| formula | space group | case | method | remark | surface energy [J/m²] |
|---|---|---|---|---|---|
| Ca<sub>5</sub>RhPd<sub>4</sub> | P4/mmm | (110)-oriented surface, 7.4 Å thick film | PBEsol | - | 0.94 |
| Ti<sub>5</sub>Co<sub>7</sub> | P-3m1 | (10-10)-oriented surface, 12.4 Å thick film | MACE-MPA-0 (machine-learned potential) | - | 2.27 |
| BaMgGa3 | I-4m2 | (100) surface, 11.3 Å film | PBEsol | - | 0.85 |
| Ti5WGe2Si2 | Cmmm | (100) surface, 5.3 Å film | HSE06 | doubtful: it includes the strain energy of another functional's geometry | 1.98 |
| Ag2ZnIn2S5 | Cm | (010) surface, 4.0 Å film | PET-OMAD-S (machine-learned potential) | - | 0.35 |
| MgZrNi2 | Fm-3m | (110) surface, 4.4 Å film | EAM (force field) | - | 1.31 |
| AlB2-type yttrium diboride | - | (10-11)-oriented surface, 6.8 Å thick film | HSE12 | doubtful: it includes the strain energy of another functional's geometry | 1.98 |
| ZrNbCGe | P-3m1 | (11-20)-oriented surface, 4.9 Å thick film | PET-OMat-S (machine-learned potential) | - | 2.04 |